## cyclo[C(CHCH₃)CHCHCHCH](ads) + O(ads) → cyclo[C(CHCH₂)CHCHCHCH](ads) + OH(ads) on Ir(211)
optB88-vdW//rev-vdW-DF2 results
remark: not checked against measurements
reaction energy for separately adsorbed reactants and products: -0.20 eV

## aqueous half-reaction [Fe(C6H5N3)(H2O)5]³⁺ + e⁻ ⇌ [Fe(C6H5N3)(H2O)5]²⁺, ligand, in any protonation state: benzotriazole
r2SCAN-D4/SMD//B3LYP-D4 with 12 explicit outer waters results
remark: the method's mean absolute error on like measurements is 0.30 V
E° vs SHE: 0.41 V